Simulation summary

According to TPSS, TiSi (space group #65) (under uniaxial strain of +1.6% in the [001] direction, other dimensions fixed) has a density of states N(E) averaged over approximately E_F ± 0.2 eV of 0.557 states/eV per atom.
According to DFT-LDA, Pd6SiGe2 (space group #143) (+2.4% biaxial strain in (0001), no Poisson relaxation) has a density of states N(E) averaged over approximately E_F ± 0.2 eV of 0.253 states/eV per atom.
According to vdW-DF-C09, Ru3Ta (space group #221) (uniaxially strained by +1% along [110]) has a density of states N(E) averaged over approximately E_F ± 0.2 eV of 1.103 states/eV per atom and a Fermi velocity averaged over the Fermi surface of 4.882 10⁵ m/s.
At the DFT (PBEsol) level, CdB4Ge (space group Pmmm) (on the lattice of CdB4Si) shows a density of states N(E) averaged over approximately E_F ± 0.2 eV of 0.203 states/eV per atom.
According to DFT (PBE), NbTi4N5 (space group #166) has a density of states N(E) averaged over approximately E_F ± 0.2 eV of 0.411 states/eV per atom.
At the DFT (PBEsol) level, L12 AuAg3 (space group Pm-3m) shows a density of states N(E) averaged over approximately E_F ± 0.2 eV of 0.261 states/eV per atom, a modulus of rigidity (Hill average) of 35.77 GPa, an isotropic Young's modulus in the Voigt–Reuss–Hill (VRH) scheme of 98.48 GPa, a C11 of 159.2 GPa, a C12 of 119.8 GPa and a C44 of 53.25 GPa.
At the DFT (r2SCAN) level, Pd2CaGe2 (space group #139) shows a density of states N(E) averaged over approximately E_F ± 0.2 eV of 0.516 states/eV per atom.
According to DFT-LDA, MoTaN (space group #160) has a density of states N(E) averaged over approximately E_F ± 0.2 eV of 0.577 states/eV per atom and a Fermi velocity averaged over the Fermi surface of 4.201 10⁵ m/s.